{"compound": "O vacancy with 2 La in place of 2 Hf beside it near the interface of orthorhombic HfO2(100) on amorphous SiO2", "system": "0.3 Å into the orthorhombic HfO2 from interface 1", "method": "HISS", "remark": "one site in one model; the same calculation in HSE06 missed its lab check", "Et − EV (0/-2, o-HfO₂) [eV]": 5.60}